First-principles data

bond cleavage in N$_{2}$O* to yield NO* and N* on Rh(111) with an acetylacetonate adlayer of 1.9 ligands nm⁻², 1.57 nm² cell, acac: acetylacetonate by rev-vdW-DF2 => N-N distance in the transition state (breaking bond) 1.61 Å, magnitude of the transition state's imaginary frequency (rigid slab) 343 cm-1, net Bader charge on the adsorbate in the transition state -0.98 e, zero-point correction to the forward barrier -0.05 eV
splitting of surface-bound N$_{2}$H$_{4}$ into 2 surface-bound NH$_{2}$ fragments on ruthenium(0001) with a pre-existing chlorine coverage of 5.9 atoms per nm², slab area 1.02 × 10⁻¹⁴ cm² per cell by rev-vdW-DF2 => N-N distance in the transition state (breaking bond) 1.99 Å, magnitude of the transition state's imaginary frequency (rigid slab) 306 cm-1, net Bader charge on the adsorbate in the transition state -0.09 e, zero-point correction to the forward barrier -0.12 eV
reaction N2H4* → 2 NH2* on Ir(211) precovered with 1.6 (MeCp) per nm², slab area 1.82 × 10⁻¹⁴ cm² per cell by rev-vdW-DF2 => N-N distance in the transition state (breaking bond) 1.75 Å, magnitude of the transition state's imaginary frequency (rigid slab) 454 cm-1, net Bader charge on the adsorbate in the transition state 0.06 e, zero-point correction to the forward barrier -0.08 eV